- InGaSe2 (P-3m1): PBE+D3(BJ) m_h* (harmonic average over directions) 0.138 m_0, Hill-averaged shear modulus G_H 16.03 GPa, Hill-averaged Young's modulus 40.42 GPa, elastic stiffness constant C11 73.96 GPa, elastic stiffness constant C12 22.40 GPa
- B4P3N (P-43m): PW91 m_h* (harmonic average over directions) 0.286 m_0
- Ga₂Al₂SbAs₃ (Pm, No. 6): r²SCAN m_h* (harmonic average over directions) 0.136 m_0
- ordered Sc₀.₆In₀.₄N (C2/m, No. 12): GGA-PBEsol (remark: doubtful) m_h* (harmonic average over directions) 0.772 m_0
- PbSe, free-standing 2D crystal: r²SCAN m_h* (harmonic average over directions) 0.148 m_0
- Na2Li2SeS3 (P3m1): PBE+D3 m_h* (harmonic average over directions) 1.177 m_0
- Ga₂AlAs₂Sb (Imm2, No. 44): GGA-PBE (remark: doubtful: the gap is so narrow that the bands may be inverted) m_h* (harmonic average over directions) 0.060 m_0
- SeS₂ (C2, No. 5): PBE+D3(BJ) m_h* (harmonic average over directions) 0.457 m_0
- MgCdZn2Se3S (Cm): LDA m_h* (harmonic average over directions) 0.281 m_0, ΔH_mix relative to MgCdZn₂Se₄ (Cm) and MgCdZn₂S₄ (Cm) -5.178 meV/atom
- ordered Sn₀.₅Si₀.₅O₂ (P2₁, No. 4): GGA-PBE (remark: doubtful) m_h* (harmonic average over directions) 5.488 m_0
- Rb₂SnBr₂Cl₄ (I4/mmm, No. 139): GGA-PBEsol (remark: doubtful) m_h* (harmonic average over directions) 1.212 m_0
- InBr₃ (C2/m, No. 12): r2SCAN+D3(BJ) m_h* (harmonic average over directions) 1.583 m_0
- Rb2Mg2Br3I3 (P-6m2): BLYP+D3 m_h* (harmonic average over directions) 0.996 m_0, Hill-averaged shear modulus G_H 9.09 GPa, Hill-averaged Young's modulus 23.77 GPa, elastic stiffness constant C11 37.13 GPa, elastic stiffness constant C12 13.81 GPa, elastic stiffness constant C13 8.58 GPa
- Pb₄S₃O, free-standing 2D crystal: GGA-PBE m_h* (harmonic average over directions) 0.352 m_0
- Sc₆AlInN₈ (Pmm2, No. 25): r²SCAN m_h* (harmonic average over directions) 0.461 m_0, ΔH_mix relative to Sc₃InN₄ (Pmmm) and Sc₃AlN₄ (Pmmm) -1.596 meV/atom
- 2H-WTe₂ (P6₃/mmc, No. 194), free-standing 2D crystal, thickness of 4 layers: rev-vdW-DF2 (remark: doubtful) m_h* (harmonic average over directions) 0.417 m_0
- YSc₂InAlN₅ (Imm2, No. 44): r²SCAN m_h* (harmonic average over directions) 0.460 m_0
- ordered Mg₀.₆Zn₀.₄O (C2/m, No. 12): PBE+D3 (remark: doubtful) m_h* (harmonic average over directions) 0.978 m_0
- BiScSb2Se2Te4 (Pm): GGA-PBE (remark: doubtful) m_h* (harmonic average over directions) 0.406 m_0
- K₂Y₂S₃O (Pm, No. 6): GGA-PBEsol m_h* (harmonic average over directions) 0.629 m_0, Hill-averaged shear modulus G_H 27.48 GPa, Hill-averaged Young's modulus 67.98 GPa, highest phonon frequency at q = 0 for the cell used in the calculation 392.1 1/cm, ΔH_mix relative to KYS₂ (R3̄m) and KYO₂ (R3̄m) 56.04 meV/atom, ν_H 0.237
- Na₃BS₃ (C2/c, No. 15): r2SCAN+D3(BJ) m_h* (harmonic average over directions) 1.782 m_0
- Ba2SnPbTi4O12 (Amm2): GGA-PBE (remark: doubtful) m_h* (harmonic average over directions) 1.484 m_0
- AgBiPCl (R3m, No. 160), free-standing 2D crystal, 1 monolayer: rev-vdW-DF2 (remark: doubtful: the gap is so narrow that the bands may be inverted) m_h* (harmonic average over directions) 0.167 m_0
- pyrochlore La₂Zr₂O₇: r²SCAN (remark: doubtful) m_h* (harmonic average over directions) 0.829 m_0
- MoSeTe (P3̄m1, No. 164), free-standing 2D crystal, thickness of 2 layers: LDA (remark: doubtful) m_h* (harmonic average over directions) 0.735 m_0
- HfSSe (P2₁/m, No. 11): PBE+rVV10L m_h* (harmonic average over directions) 0.287 m_0
- alpha-PtO₂ (P3̄m1, No. 164), free-standing 2D crystal, thickness of 2 layers: rev-vdW-DF2 m_h* (harmonic average over directions) 2.359 m_0
- β-GaS: revPBE+D3(BJ) m_h* (harmonic average over directions) 0.415 m_0
- GaAl₂B₅N₈ (Pm, No. 6): GGA-PBEsol m_h* (harmonic average over directions) 1.075 m_0, Hill-averaged shear modulus G_H 173.9 GPa, Hill-averaged Young's modulus 431.0 GPa, ν_H 0.239, Vickers hardness predicted by an empirical model 26.26 GPa, longitudinal sound speed in the polycrystalline material 11.38 km s⁻¹
- epsilon-GaSe, free-standing 2D crystal, 1 monolayer: GLLB-SC m_h* (harmonic average over directions) 2.799 m_0
- Mg₂Cd₆S₃Se₅ (Cm, No. 8): LDA m_h* (harmonic average over directions) 0.353 m_0
- ordered Sc₀.₅In₀.₅N (P4/mmm, No. 123): GGA-PBE (remark: doubtful) m_h* (harmonic average over directions) 0.512 m_0